{"compound": "Rb5TlSe4", "space_group": "Pmmn", "method": "r2SCAN+rVV10", "density [g/cm³]": 3.70, "energy above competing phases [meV/atom]": 62, "cohesive energy [eV/atom]": 2.80}
{"compound": "Li2Mo3S4", "space_group": "P1", "method": "r2SCAN+rVV10", "energy of formation [eV/atom]": -1.08}
{"compound": "ErOI", "space_group": "P4/nmm", "method": "r2SCAN+rVV10", "energy of formation [eV/atom]": -3.07}
{"compound": "LiBC", "space_group": "P63/mmc", "method": "HSE06 hybrid DFT", "calculated least direct gap [eV]": 1.95}
{"compound": "(10-1)-oriented CaW3O9 surface", "space_group": "P21/m", "method": "r2SCAN meta-GGA", "work function [eV]": 3.26}
{"compound": "MnAl2Si", "space_group": "P63/mmc", "method": "r2SCAN meta-GGA", "largest atomic moment [μB]": 0.80, "magnetisation [T]": 0.00, "size of the spin polarisation at Fermi level [%]": 0.00, "lead of parallel spins over the best other order [meV per magnetic atom]": -12}
{"compound": "Mg2HgTe2Se", "space_group": "Cmc21", "method": "r2SCAN+rVV10", "density [g/cm³]": 5.13, "energy above competing phases [meV/atom]": 82, "cohesive energy [eV/atom]": 2.81}
{"compound": "beta-tellurium(VI) oxide", "method": "diffusion Monte Carlo on cohesion (with LDA's fixed nodes, against r2SCAN)", "correction by diffusion Monte Carlo to the cohesive energy [eV per atom]": -0.35}
{"compound": "Ba2NF", "space_group": "R-3m", "method": "HSE06 hybrid DFT", "calculated band gap [eV]": 1.91}
{"compound": "HfHg", "space_group": "P4/nmm", "method": "optB86b-vdW", "density of Hf d states at the Fermi level [per eV per Hf atom]": 1.18}
{"compound": "(110)-oriented TiVN surface", "space_group": "P4/nmm", "method": "r2SCAN meta-GGA", "surface energy [J/m2]": 2.24}
{"compound": "Ga2SiTe", "space_group": "I-42d", "method": "HSE06 hybrid DFT", "net moment [μB/atom]": 0.00}
{"compound": "Ag2CdSiTe3Se", "space_group": "Cm", "method": "HSE06 hybrid DFT", "bulk modulus in HSE06 [GPa]": 43.4, "shear modulus in HSE06 [GPa]": 16, "Young's modulus in HSE06 [GPa]": 42}
{"compound": "SnMo6Se8", "space_group": "R-3", "experimental value": "band gap 0 eV (PbMo6S8 type, a metal, no gap)", "method": "r2SCAN meta-GGA", "calculated band gap [eV]": 0.00}
{"compound": "Fe8Co2Si", "space_group": "C2/m", "method": "r2SCAN meta-GGA", "shear modulus [GPa]": 82, "Young's modulus [GPa]": 214}
{"compound": "Mg3N2", "space_group": "I4/mmm", "experimental value": "Mg3N2 (Ia-3): formation enthalpy -463.2 kJ/mol (298 K)", "method": "r2SCAN meta-GGA", "energy of formation [eV/atom]": -0.70}